DFT results

[HSE06] cubic RbMgVO4 in F-43m: calculated minimum direct energy gap = 5.52 eV, calculated band gap with SOC = 5.29 eV
[HSE06] monoclinic Be3(PO4)2·2H2O in C2/c: calculated minimum direct energy gap = 7.91 eV, calculated band gap with SOC = 7.91 eV
[HSE06] NaWBr6 in C2/c: calculated minimum direct energy gap = 1.20 eV
[HSE06] tetragonal CsPb2F5 in I4/mmm: calculated minimum direct energy gap = 4.77 eV, calculated band gap with SOC = 4.29 eV, calculated minimum direct band gap with spin-orbit coupling = 4.29 eV
[HSE06] trigonal KCaNpCl6 in P-31c: calculated minimum direct energy gap = 3.86 eV
[HSE06] monoclinic AgHgBr2Cl in P2_1/m: calculated minimum direct energy gap = 1.77 eV, calculated band gap with SOC = 1.76 eV, calculated minimum direct band gap with spin-orbit coupling = 1.76 eV
[HSE06] MgMnF4 in P21/c: calculated minimum direct energy gap = 5.59 eV
[HSE06] LaAgSnTe3 in Cmcm: calculated minimum direct energy gap = 1.56 eV, calculated band gap with SOC = 0.83 eV, calculated minimum direct band gap with spin-orbit coupling = 1.44 eV
[HSE06] C11H16Cl2HgN4 in P-1: calculated minimum direct energy gap = 4.74 eV, calculated band gap with SOC = 4.75 eV, calculated minimum direct band gap with spin-orbit coupling = 4.76 eV
[HSE06] rhombohedral CsK2In3F12 in R-3m: calculated minimum direct energy gap = 6.77 eV, calculated band gap with SOC = 6.64 eV
[HSE06] LiTlHg2S4 in I-42m: calculated minimum direct energy gap = 1.33 eV, calculated band gap with SOC = 1.32 eV, calculated minimum direct band gap with spin-orbit coupling = 1.32 eV
[r2SCAN] PbY2NpO8 in Cmmm: calculated minimum direct energy gap = 1.35 eV, calculated band gap with SOC = 1.28 eV